hybrid DFT (HSE06) run on o-HfO₂ (space group Pca2₁), (Mg_Hf–Ta_Hf) defect complex, charge -2, spin 1/2, about C1 symmetry, nucleus: Hf with 7 O at 2.04 to 2.23 Å, 3.45 Å from the atom with the most spin (remark: hardly checked against measurements for such a metal; the electron may be partly the host's own; the isotropic part lacks core polarization) finished: ¹⁷⁷Hf A-tensor eigenvalue of smallest magnitude = 20.4 MHz, intermediate-magnitude principal value of the ¹⁷⁷Hf hyperfine tensor = 21.6 MHz, ¹⁷⁷Hf principal hyperfine coupling constant (largest in magnitude) = 21.9 MHz